First-principles data

Crystal	Space group	Functional	Result
monoclinic Cs3 F6 La1	C2/m, No. 12	r²SCAN shifted to the HSE06 gap	refractive index extrapolated to infinite wavelength 1.48; electronic contribution to the dielectric constant 2.18; real refractive index (589 nm) 1.48; long-wavelength Δn 0.003; birefringence (λ = 589 nm) 0.003; V_d 78
AgTaF6	P42/mcm	r²SCAN shifted to the HSE06 gap	refractive index extrapolated to infinite wavelength 1.57; electronic contribution to the dielectric constant 2.48; real refractive index (589 nm) 1.59; long-wavelength Δn 0.007; birefringence (λ = 589 nm) 0.007; V_d 55
tetragonal Ce1 Cu1 O1 S1	P4/nmm, No. 129	r²SCAN shifted to the HSE06 gap	refractive index extrapolated to infinite wavelength 2.41; electronic contribution to the dielectric constant 5.80; real refractive index (589 nm) 2.54; long-wavelength Δn 0.103; birefringence (λ = 589 nm) 0.150; direct optical absorption onset E_onset at 1 μm⁻¹ 2.54 eV
cubic Fr1 K2 Sb1	Fm-3m, No. 225	r²SCAN+rVV10 shifted to the HSE06 gap	refractive index extrapolated to infinite wavelength 2.65; electronic contribution to the dielectric constant 7.02; real refractive index (589 nm) 3.36; direct optical absorption onset E_onset at 1 μm⁻¹ 1.45 eV; calculated absorption edge offset above E_g 0.04 eV; direct optical absorption onset E_onset at 10 μm⁻¹ 1.94 eV
LiTl3S2	C2/m	r²SCAN+rVV10 shifted to the HSE06 gap	refractive index extrapolated to infinite wavelength 2.93; electronic contribution to the dielectric constant 8.56; real refractive index (589 nm) 3.72; long-wavelength Δn 0.244; birefringence (λ = 589 nm) 0.584; direct optical absorption onset E_onset at 1 μm⁻¹ 2.04 eV
monoclinic Ca1 Ga2 Mg2 N4	Cm, No. 8	r²SCAN shifted to the HSE06 gap	refractive index extrapolated to infinite wavelength 2.24; electronic contribution to the dielectric constant 5.04; real refractive index (589 nm) 2.35; long-wavelength Δn 0.057; birefringence (λ = 589 nm) 0.076; V_d 14
CsKCd2As2	P4mm	r²SCAN+rVV10 shifted to the HSE06 gap	refractive index extrapolated to infinite wavelength 2.99; electronic contribution to the dielectric constant 8.94; real refractive index (589 nm) 3.45; long-wavelength Δn 0.233; birefringence (λ = 589 nm) 0.105; direct optical absorption onset E_onset at 1 μm⁻¹ 0.97 eV
orthorhombic Ag1 Bi1 Fr2	Cmcm, No. 63	r²SCAN+rVV10 shifted to the HSE06 gap	refractive index extrapolated to infinite wavelength 2.85; electronic contribution to the dielectric constant 8.14; real refractive index (589 nm) 3.88; long-wavelength Δn 0.350; birefringence (λ = 589 nm) 0.865; direct optical absorption onset E_onset at 1 μm⁻¹ 1.60 eV
C5H12F5N2P	Cc	r²SCAN+rVV10 shifted to the HSE06 gap	refractive index extrapolated to infinite wavelength 1.56; electronic contribution to the dielectric constant 2.43; real refractive index (589 nm) 1.58; long-wavelength Δn 0.140; birefringence (λ = 589 nm) 0.160; V_d 41
triclinic Cr3 Li2 O14 P4	P-1, No. 2	r²SCAN+U shifted to the HSE06 gap	refractive index extrapolated to infinite wavelength 1.66; electronic contribution to the dielectric constant 2.75; real refractive index (589 nm) 1.67; long-wavelength Δn 0.046; birefringence (λ = 589 nm) 0.048; V_d 64
monoclinic Dy1 Li3 Sm2 Te6	C2/m, No. 12	r²SCAN+rVV10 shifted to the HSE06 gap	refractive index extrapolated to infinite wavelength 2.79; electronic contribution to the dielectric constant 7.77; real refractive index (589 nm) 3.21; long-wavelength Δn 0.129; birefringence (λ = 589 nm) 0.257; direct optical absorption onset E_onset at 1 μm⁻¹ 2.71 eV
hexagonal H1 Sc1 Se1	P-6m2, No. 187	r²SCAN shifted to the HSE06 gap	refractive index extrapolated to infinite wavelength 3.20; electronic contribution to the dielectric constant 10.3; real refractive index (589 nm) 3.55; long-wavelength Δn 0.013; birefringence (λ = 589 nm) 0.164; direct optical absorption onset E_onset at 1 μm⁻¹ 1.49 eV
monoclinic C4H5AgN4O3	P21, No. 4	r²SCAN+rVV10 shifted to the HSE06 gap	refractive index extrapolated to infinite wavelength 1.84; electronic contribution to the dielectric constant 3.37; real refractive index (589 nm) 1.89; long-wavelength Δn 0.352; birefringence (λ = 589 nm) 0.400; V_d 18
hexagonal As2 Cu1 K4 Na1	P63/mmc, No. 194	r²SCAN+rVV10 shifted to the HSE06 gap	refractive index extrapolated to infinite wavelength 2.50; electronic contribution to the dielectric constant 6.23; real refractive index (589 nm) 3.45; long-wavelength Δn 0.565; birefringence (λ = 589 nm) 1.974; direct optical absorption onset E_onset at 1 μm⁻¹ 1.61 eV
orthorhombic Cu1 S1 Se2 Sr1 Y1	Cmcm, No. 63	r²SCAN shifted to the HSE06 gap	refractive index extrapolated to infinite wavelength 2.52; electronic contribution to the dielectric constant 6.33; real refractive index (589 nm) 2.69; long-wavelength Δn 0.058; birefringence (λ = 589 nm) 0.063; direct optical absorption onset E_onset at 1 μm⁻¹ 2.71 eV
rhombohedral K2 O12 Sn1 Te3	R-3m, No. 166	r²SCAN shifted to the HSE06 gap	refractive index extrapolated to infinite wavelength 1.79; electronic contribution to the dielectric constant 3.22; real refractive index (589 nm) 1.83; long-wavelength Δn 0.022; birefringence (λ = 589 nm) 0.023; V_d 30